We ran DD-PBE0 on HSE06 geometries on Ru on the Zn site (Ru_Zn) in ZnO (charge +1, spin 5/2, about C3v symmetry, nucleus: Zn with 4 O at 1.95 to 2.01 Å, 3.3 Å from the atom with the most spin, mean of 6 alike) and found that its quadrupole coupling eQVzz/h of ⁶⁷Zn is 10.5 MHz and its net spin on the atom (in its Voronoi cell) is 0.009 electrons.

We ran HSE06 on Mg on the Zn site neighboring an O self-interstitial (Mg_Zn–Oᵢ) in InGaZnO₄ in No. 10 (Ga and Zn ordered in rows, charge +1, spin 1/2, about Cs symmetry, nucleus: Zn with 4 O at 1.98 to 2.00 Å, 3.08 Å from the atom with the most spin, mean of 2 alike) and found that its quadrupole coupling eQVzz/h of ⁶⁷Zn is 5.66 MHz, its field-gradient asymmetry η is 0.84 and its net spin on the atom (in its Voronoi cell) is -0.001 electrons.